{"compound": "hexagonal lanthana", "space_group": "P-3m1", "system": "point defect N_O, 1a site, nearest neighbours 6 La + 6 O, d_avg = 2.94 Å", "method": "r2SCAN", "remark": "this charge state isn't settled", "distance from the N atom to its nearest neighbour, O (charge +3) [Å]": 1.27, "displacement of the N atom from the lattice site (charge +3) [Å]": 0.27, "distance from the N atom to its nearest neighbour, O (charge +2) [Å]": 1.38, "displacement of the N atom from the lattice site (charge +2) [Å]": 0.15}
{"compound": "fluorite cerium dioxide", "system": "point defect N_O", "method": "r2SCAN", "remark": "this charge state isn't settled", "distance from the N atom to its nearest neighbour, O (charge +5) [Å]": 1.30, "displacement of the N atom from the lattice site (charge +5) [Å]": 2.50, "distance from the N atom to its nearest neighbour, O (charge +4) [Å]": 1.37, "displacement of the N atom from the lattice site (charge +4) [Å]": 2.46, "distance from the N atom to its nearest neighbour, O (charge +2) [Å]": 1.34, "displacement of the N atom from the lattice site (charge +2) [Å]": 0.55}
{"compound": "orthorhombic ordered Hf0.5Zr0.5O2", "space_group": "Cmmm", "system": "point defect N_i", "method": "HSE06", "distance from the N atom to its nearest neighbour, O (charge +3) [Å]": 1.25, "distance from the N atom to its nearest neighbour, O (charge +2) [Å]": 1.35, "distance from the N atom to its nearest neighbour, O (charge +1) [Å]": 1.26, "distance from the N atom to its nearest neighbour, O (charge 0) [Å]": 1.35, "distance from the N atom to its nearest neighbour, O (charge -1) [Å]": 1.50, "distance from the N atom to its nearest neighbour, Hf (charge -3) [Å]": 2.13}
{"compound": "tetragonal PTO", "system": "point defect N_O, Wyckoff 2c, CN = 2 (Ti), d_avg = 1.97 Å", "method": "r2SCAN", "remark": "this charge state isn't settled", "distance from the N atom to its nearest neighbour, O (charge +3) [Å]": 1.26, "displacement of the N atom from the lattice site (charge +3) [Å]": 0.21}
{"compound": "YAG (Y3Al5O12)", "space_group": "Ia-3d", "system": "interstitial N", "method": "DD-RSH-CAM", "remark": "this charge state isn't settled", "distance from the N atom to its nearest neighbour, O (charge +3) [Å]": 1.22, "distance from the N atom to its nearest neighbour, O (charge +2) [Å]": 1.32, "distance from the N atom to its nearest neighbour, O (charge 0) [Å]": 1.33, "distance from the N atom to its nearest neighbour, O (charge -1) [Å]": 1.45, "distance from the N atom to its nearest neighbour, Al (charge -3) [Å]": 1.79}
{"compound": "rutile (titania)", "system": "point defect N_i", "method": "HSE06", "distance from the N atom to its nearest neighbour, O (charge +3) [Å]": 1.23, "distance from the N atom to its nearest neighbour, O (charge -1) [Å]": 1.40, "distance from the N atom to its nearest neighbour, Ti (charge -3) [Å]": 1.97}
{"compound": "magnesium aluminum oxide spinel", "space_group": "Fd-3m", "system": "point defect N_i", "method": "DD-RSH-CAM", "distance from the N atom to its nearest neighbour, O (charge +3) [Å]": 1.19, "distance from the N atom to its nearest neighbour, O (charge +1) [Å]": 1.21, "distance from the N atom to its nearest neighbour, O (charge 0) [Å]": 1.32, "distance from the N atom to its nearest neighbour, O (charge -1) [Å]": 1.46, "distance from the N atom to its nearest neighbour, Al (charge -3) [Å]": 1.76}
{"compound": "B-tantala", "space_group": "C2/c", "system": "point defect N_O, 8f Wyckoff site, 2 Ta neighbours, mean distance 1.92 Å", "method": "HSE06", "remark": "this charge state isn't settled", "distance from the N atom to its nearest neighbour, O (charge +5) [Å]": 1.21, "displacement of the N atom from the lattice site (charge +5) [Å]": 1.82, "distance from the N atom to its nearest neighbour, O (charge +2) [Å]": 1.34, "displacement of the N atom from the lattice site (charge +2) [Å]": 0.79, "distance from the N atom to its nearest neighbour, Ta (charge -1) [Å]": 1.81, "displacement of the N atom from the lattice site (charge -1) [Å]": 0.09}